Si(111), with one H on each top Si atom, then modified (H replaced by Cl: 0.9 per nm²), recoil ejection of Cl from the surface, kick along the outward normal to the Cl atom, which has 1 Cl-Si bond to the surface and is outermost, 1.15 nm² cell at 0 K | r2SCAN molecular dynamics (remark: this method missed its lab check on differences between elements' cohesive energies) | threshold recoil energy Eth: 4.76 eV | threshold recoil energy divided by the unrelaxed removal energy: 1.14
Si0.5Ge0.5(100)-(2×1), with one H on each dimer atom, then modified (added HCl: 4.9 per nm²), recoil ejection of GeH2 from the surface, kick along the outward normal to the group GeH2 as a whole, which has 1 Ge-Si and 1 Ge-Ge bonds to the surface and whose Ge lies 3.36 Å below the highest atom, 1.22 nm² cell at 0 K | r2SCAN molecular dynamics (remark: not checked against measurements) | threshold recoil energy Eth: 5.68 eV | threshold recoil energy divided by the unrelaxed removal energy: 1.29